Computed values

Within DFT (r2SCAN), ordered Sc₀.₇₅Al₀.₂₅N [Pm3̄m, no. 221] (under 20 GPa) is found to have a volume of 10.0 Å³ per atom.
Within MACE-MPA-0 (machine-learned potential), HgZnCuBS₄ [I4̄, no. 82] is found to have a volume of 18.4 Å³ per atom.
Within DFT (r2SCAN), AlAgPtPd [I4/mmm, no. 139] is found to have a volume of 15.1 Å³ per atom.
Within r2SCAN+D3(BJ), PdSn₂TeS₄Se [P1, no. 1] is found to have an energy of formation of -0.43 eV per atom.
Within DFT (r2SCAN), SrAgCuGe2 [I-4m2] (remark: without LO-TO splitting) is found to have a top optical phonon of 206 cm⁻¹.
ScSn [Cmcm] was studied in WC, where its volume equals 23.0 Å³ per atom.
Within LAK, PdCuSr₂Ba₂O₄Se₂ [I4̄m2, no. 119] (remark: doubtful: it includes the strain energy of another functional's geometry) is found to have an energy of formation of -2.01 eV per atom.
Within hybrid DFT (HSE06), CoRuLaB₂ [I4̄m2, no. 119] is found to have a bulk modulus of 130 GPa.
Within hybrid DFT (HSE06), ordered Sn₀.₇₅Ge₀.₂₅S₂ [P1, no. 1] is found to have a density of 3.255 g/cm³, a mean distance to the nearest neighbour of 2.322 Å, a lattice constant a of 6.090 Å, a lattice constant b of 6.284 Å, a lattice constant c of 10.42 Å and a mean distance from Sn to its 4 nearest neighbours of 2.413 Å.
Ti2NbWAl2 [I4mm] was studied in DFT-PBEsol, where its volume equals 16.0 Å³ per atom.
Cu₃AsTe₄ [I4̄2m, no. 121] (uniaxial [100] strain of +1%) was studied in DFT-PBEsol (remark: without LO-TO splitting), where its top optical phonon equals 196 cm⁻¹.
Within hybrid DFT (HSE06), ordered Hg₀.₅Zn₀.₅Se [P6₃mc, no. 186] (remark: doubtful: it includes the strain energy of another functional's geometry) is found to have an energy of formation of -0.56 eV per atom.
Within HSE06+D3, CH4 [I-43m] (at 0.5 GPa) (remark: without LO-TO splitting) is found to have a top optical phonon of 3173 cm⁻¹.
Within MS-PBEl, AlAu₂Y [Fm3̄m, no. 225] is found to have a calculated band gap of 0.00 eV.
Within optB88-vdW, PtTiSSe₃ [Pm, no. 6] is found to have a volume of 21.7 Å³ per atom.
Within mBEEF, CaAl2C2 [P-3m1] is found to have a mean electron mass of 0.40 electron masses.
AlKTe₂ [C2, no. 5] was studied in DFT-PBEsol, where its lowest optical phonon at the zone centre (negative if imaginary) equals 27.95 cm⁻¹, its mean electronic relative permittivity equals 4.410 and its long-wavelength refractive index (mean over directions) equals 2.100.
Au₃Pt [P4/mmm, no. 123] was studied in DFT-PBEsol, where its elastic constant C13 equals 188.8 GPa, its elastic constant C33 equals 218.5 GPa, its elastic constant C44 equals 49.41 GPa, its Poisson's ratio (Hill average) equals 0.425, its longitudinal speed of sound in a polycrystal equals 3.485 km/s and its transverse speed of sound in a polycrystal equals 1.260 km/s.
Within PET-MAD-S 1.6 (machine-learned potential), Sn₂GaZnBa [I4̄m2, no. 119] is found to have a lowest optical phonon at the zone centre (negative if imaginary) of 17.66 cm⁻¹.
Within PBEsol on HSE06 bands+SOC, GeSi3 [P-4m2] (+3% shear strain between [100] and [001]) (remark: doubtful) is found to have an electron mobility at 300 K (mean over directions) of 1673 cm²/(V s) and a hole mobility at 300 K (mean over directions) of 2203 cm²/(V s).
Within mBEEF, Ta2W3Ge [R-3m] is found to have a volume of 16.2 Å³ per atom.
Within HISS, Hf3Ti2In [Cmmm] is found to have a density of states within about 0.2 eV of the Fermi level of 0.736 states/eV per atom.
Ga₄BAs₅ [I4̄m2, no. 119] was studied in hybrid DFT (HSE06) (remark: without LO-TO splitting), where its top optical phonon equals 588 cm⁻¹.
Within DD-RSH-CAM, PbCa₄Te₅ [I4/mmm, no. 139] is found to have a calculated smallest direct gap of 1.722 eV.